First-principles data

Ti3Si in Pmmn by r2SCAN => E<sub>form</sub> -0.5 eV/atom
monoclinic RbNaZnS<sub>2</sub> in No. 15 by r²SCAN+rVV10 => E<sub>form</sub> -1.2 eV/atom
LaCm3O4Cl4 in Amm2 by r2SCAN => E<sub>form</sub> -3.3 eV/atom
trigonal CeCu₂P₂ in P3̄m1 by r2SCAN => E<sub>form</sub> -0.9 eV/atom
hexagonal HfCo<sub>4</sub>B in No. 191 by r2SCAN => E<sub>form</sub> -0.2 eV/atom
tetragonal HfPt<sub>4</sub>Cu<sub>3</sub> in No. 139 by r2SCAN => E<sub>form</sub> -0.6 eV/atom
tetragonal Pd<sub>5</sub>CdAl<sub>4</sub> in No. 123 by r2SCAN => E<sub>form</sub> -0.8 eV/atom
Sc2Fe3Si5 in P4/mnc by r2SCAN => E<sub>form</sub> -0.5 eV/atom
rhombohedral Rb<sub>2</sub>Ta(IO<sub>3</sub>)<sub>6</sub> in No. 148 by r2SCAN => E<sub>form</sub> -0.8 eV/atom
Y2ZnTe in Cmcm by r²SCAN+rVV10 => E<sub>form</sub> -1.0 eV/atom
monoclinic Rb<sub>3</sub>YBi<sub>2</sub>S<sub>6</sub> in No. 12 by r²SCAN+rVV10 => E<sub>form</sub> -1.4 eV/atom
orthorhombic V<sub>2</sub>RhIr<sub>5</sub> in No. 38 by r2SCAN => E<sub>form</sub> -0.5 eV/atom
rhombohedral Rb<sub>4</sub>EuBr<sub>6</sub> in No. 167 by r²SCAN+rVV10 => E<sub>form</sub> -2.1 eV/atom
orthorhombic ZrFeAl in No. 38 by r2SCAN => E<sub>form</sub> -0.4 eV/atom
Zr4Ga2Al9Si in Pmmm by r2SCAN => E<sub>form</sub> -0.5 eV/atom
rhombohedral Sc<sub>4</sub>CoRu<sub>2</sub>Sn in No. 166 by r2SCAN => E<sub>form</sub> -0.5 eV/atom
BaAg2GeTeS3 in P1 by r²SCAN+rVV10 => E<sub>form</sub> -0.8 eV/atom
CeEuAu2 in P21/m by r2SCAN => E<sub>form</sub> -0.8 eV/atom
orthorhombic MgZrInGa in No. 47 by r2SCAN => E<sub>form</sub> -0.4 eV/atom
trigonal Cs<sub>3</sub>KCr<sub>2</sub>O<sub>8</sub> in No. 164 by r2SCAN => E<sub>form</sub> -2.2 eV/atom
hexagonal Y<sub>9</sub>Mg<sub>4</sub>Pt in No. 194 by r2SCAN => E<sub>form</sub> -0.3 eV/atom
Pd2S3 in Cmcm by r²SCAN+rVV10 => E<sub>form</sub> -0.3 eV/atom
orthorhombic Ti<sub>2</sub>NiGa<sub>3</sub> in No. 25 by r2SCAN => E<sub>form</sub> -0.5 eV/atom
monoclinic Rh<sub>2</sub>PdPt<sub>6</sub> in No. 12 by r2SCAN => E<sub>form</sub> 0.0 eV/atom
orthorhombic RbNpO<sub>2</sub>(CO<sub>3</sub>) in No. 31 by r2SCAN => E<sub>form</sub> -2.5 eV/atom
monoclinic TlTi<sub>5</sub>Se<sub>8</sub> in No. 12 by r2SCAN => E<sub>form</sub> -1.3 eV/atom
tetragonal Y<sub>2</sub>CuGa in No. 123 by r2SCAN => E<sub>form</sub> -0.4 eV/atom
orthorhombic Zr<sub>2</sub>Cu<sub>2</sub>Si<sub>3</sub> in No. 63 by r2SCAN => E<sub>form</sub> -0.6 eV/atom
SrMn4Cm3O12 in Pm by r²SCAN+U => E<sub>form</sub> -2.8 eV/atom
triclinic C<sub>16</sub>H<sub>13</sub>BrO in No. 2 by r²SCAN+rVV10 => E<sub>form</sub> 0.0 eV/atom
tetragonal Ta<sub>2</sub>FePdSn<sub>2</sub> in No. 122 by r2SCAN => E<sub>form</sub> -0.1 eV/atom
orthorhombic Cs<sub>2</sub>LiScBi<sub>2</sub> in No. 72 by r²SCAN+rVV10 => E<sub>form</sub> -0.7 eV/atom